Computed values

Calculations on CuHf2LaP4 (space group Cmcm) with r²SCAN yield a mean Bader basin volume (La) of 20.9 Å³, a mean Bader basin volume (Hf) of 13.3 Å³, a mean Bader basin volume (Cu) of 12.2 Å³ and a mean Bader basin volume (P) of 24.3 Å³.

Calculations on calcium antimonide (space group Pnma) with r²SCAN+rVV10 yield a mean Bader basin volume (Ca) of 16.1 Å³ and a mean Bader basin volume (Sb) of 55.3 Å³.

Calculations on Sn3Nb2Ti4C3 (space group C2/c) with r²SCAN yield a mean Bader basin volume (Ti) of 9.9 Å³, a mean Bader basin volume (Nb) of 14.1 Å³, a mean Bader basin volume (Sn) of 25.0 Å³ and a mean Bader basin volume (C) of 13.0 Å³.

With r²SCAN+rVV10, we obtain for Hf5Te8 (space group C2/m) a mean Bader basin volume (Hf) of 15.4 Å³ and a mean Bader basin volume (Te) of 36.3 Å³.

Calculations on Rb5CmO4 (space group Pmmn) with r²SCAN+rVV10 yield a mean Bader basin volume (Rb) of 27.5 Å³, a mean Bader basin volume (Cm) of 23.9 Å³ and a mean Bader basin volume (O) of 20.7 Å³.

With r²SCAN+rVV10, we obtain for BeKRbI4 (space group P2_1/m) a mean Bader basin volume (Rb) of 30.6 Å³, a mean Bader basin volume (K) of 22.7 Å³, a mean Bader basin volume (Be) of 2.6 Å³ and a mean Bader basin volume (I) of 53.7 Å³.

With r²SCAN, we obtain for Pt3PdCa2 (space group R-3m) a mean Bader basin volume (Ca) of 13.0 Å³, a mean Bader basin volume (Pd) of 19.3 Å³ and a mean Bader basin volume (Pt) of 22.3 Å³.

Calculations on SrGeSe3 (space group C2/m) with r²SCAN+rVV10 yield a mean Bader basin volume (Sr) of 20.6 Å³, a mean Bader basin volume (Ge) of 15.4 Å³ and a mean Bader basin volume (Se) of 33.8 Å³.

With r²SCAN+rVV10, we obtain for tantalum diselenide (space group R-3m) a mean Bader basin volume (Ta) of 13.4 Å³ and a mean Bader basin volume (Se) of 26.7 Å³.

With r²SCAN, we obtain for OsCsC3O3Cl3 (space group P2_1/c) a mean Bader basin volume (Cs) of 39.6 Å³, a mean Bader basin volume (Os) of 14.0 Å³, a mean Bader basin volume (C) of 9.6 Å³, a mean Bader basin volume (O) of 20.3 Å³ and a mean Bader basin volume (Cl) of 33.7 Å³.

Calculations on Pb2CeMnO6 (space group C2/m) with r²SCAN+U yield a mean Bader basin volume (Pb) of 20.2 Å³, a mean Bader basin volume (Ce) of 15.0 Å³, a mean Bader basin volume (Mn) of 6.7 Å³ and a mean Bader basin volume (O) of 12.5 Å³.

With r²SCAN, we obtain for Tl7Hg2 (space group P-3m1) a mean Bader basin volume (Hg) of 29.3 Å³ and a mean Bader basin volume (Tl) of 29.4 Å³.

Calculations on Zr4CBi2N (space group P-3m1) with r²SCAN yield a mean Bader basin volume (Zr) of 14.5 Å³, a mean Bader basin volume (C) of 15.9 Å³, a mean Bader basin volume (Bi) of 30.5 Å³ and a mean Bader basin volume (N) of 13.3 Å³.

Calculations on SnPb3Zr5 (space group P6_3/mcm) with r²SCAN yield a mean Bader basin volume (Zr) of 17.8 Å³, a mean Bader basin volume (Pb) of 30.8 Å³ and a mean Bader basin volume (Sn) of 26.0 Å³.

With r²SCAN, we obtain for PuCu3Se3 (space group R-3) a mean Bader basin volume (Cu) of 14.0 Å³, a mean Bader basin volume (Pu) of 20.8 Å³ and a mean Bader basin volume (Se) of 26.6 Å³.

Calculations on C11H9ClN4O4 (space group P-1) with r²SCAN+rVV10 yield a mean Bader basin volume (C) of 8.9 Å³, a mean Bader basin volume (H) of 4.6 Å³, a mean Bader basin volume (O) of 16.4 Å³, a mean Bader basin volume (N) of 13.1 Å³ and a mean Bader basin volume (Cl) of 28.8 Å³.

Calculations on MoK2Br4F2 (space group Fmmm) with r²SCAN+U+rVV10 yield a mean Bader basin volume (K) of 21.5 Å³, a mean Bader basin volume (Mo) of 12.5 Å³, a mean Bader basin volume (Br) of 36.5 Å³ and a mean Bader basin volume (F) of 17.7 Å³.

Calculations on Mn2V9 (space group C2/m) with r²SCAN yield a mean Bader basin volume (V) of 12.1 Å³ and a mean Bader basin volume (Mn) of 14.8 Å³.

Calculations on C6H14Mo2N2O8S4Zn (space group P21) with r²SCAN+rVV10 yield a mean Bader basin volume (S) of 27.3 Å³.

With r²SCAN, we obtain for CuAgOTe (space group P4/nmm) a mean Bader basin volume (Ag) of 19.8 Å³, a mean Bader basin volume (Cu) of 11.6 Å³, a mean Bader basin volume (O) of 13.5 Å³ and a mean Bader basin volume (Te) of 33.3 Å³.

Calculations on PaAc2Rb2S6 (space group C2/m) with r²SCAN+rVV10 yield a mean Bader basin volume (Rb) of 29.7 Å³, a mean Bader basin volume (Ac) of 25.4 Å³, a mean Bader basin volume (Pa) of 20.6 Å³ and a mean Bader basin volume (S) of 36.7 Å³.

Calculations on Rh2RuY3 (space group P4/mmm) with r²SCAN yield a mean Bader basin volume (Y) of 14.4 Å³, a mean Bader basin volume (Ru) of 25.1 Å³ and a mean Bader basin volume (Rh) of 25.1 Å³.

Calculations on Co2Tb4C3 (space group P2/m) with r²SCAN yield a mean Bader basin volume (Tb) of 19.7 Å³, a mean Bader basin volume (Co) of 17.7 Å³ and a mean Bader basin volume (C) of 15.5 Å³.

With r²SCAN, we obtain for AlCrVC (space group R3m) a mean Bader basin volume (V) of 10.3 Å³, a mean Bader basin volume (Cr) of 11.3 Å³, a mean Bader basin volume (Al) of 15.1 Å³ and a mean Bader basin volume (C) of 9.9 Å³.

With r²SCAN, we obtain for SrPdSn2 (space group Cmcm) a mean Bader basin volume (Sr) of 20.3 Å³, a mean Bader basin volume (Pd) of 23.4 Å³ and a mean Bader basin volume (Sn) of 29.1 Å³.

With r²SCAN, we obtain for Pd2Y3 (space group R-3) a mean Bader basin volume (Y) of 19.3 Å³ and a mean Bader basin volume (Pd) of 32.2 Å³.

With r²SCAN+U, we obtain for Np3RbCs4O12 (space group I4/mmm) a mean Bader basin volume (Cs) of 30.5 Å³, a mean Bader basin volume (Rb) of 21.9 Å³, a mean Bader basin volume (Np) of 14.2 Å³ and a mean Bader basin volume (O) of 14.7 Å³.

Calculations on C22H40N2O4 (space group P-1) with r²SCAN+rVV10 yield a mean Bader basin volume (C) of 8.2 Å³, a mean Bader basin volume (H) of 6.5 Å³, a mean Bader basin volume (O) of 17.7 Å³ and a mean Bader basin volume (N) of 14.1 Å³.

Calculations on AlRu4Zr5 (space group P4/mmm) with r²SCAN yield a mean Bader basin volume (Zr) of 13.9 Å³, a mean Bader basin volume (Ru) of 21.6 Å³ and a mean Bader basin volume (Al) of 21.1 Å³.

Calculations on Rh4YSr2Sb3 (space group P-4m2) with r²SCAN yield a mean Bader basin volume (Sr) of 18.8 Å³, a mean Bader basin volume (Y) of 15.8 Å³, a mean Bader basin volume (Rh) of 23.7 Å³ and a mean Bader basin volume (Sb) of 25.4 Å³.

Calculations on Y8As4PSe3 (space group R-3m) with r²SCAN yield a mean Bader basin volume (Y) of 15.7 Å³, a mean Bader basin volume (As) of 33.1 Å³, a mean Bader basin volume (P) of 32.4 Å³ and a mean Bader basin volume (Se) of 32.2 Å³.

With r²SCAN+U+rVV10, we obtain for Ni2I3Cl (space group C2/m) a mean Bader basin volume (Ni) of 11.9 Å³, a mean Bader basin volume (I) of 38.8 Å³ and a mean Bader basin volume (Cl) of 28.2 Å³.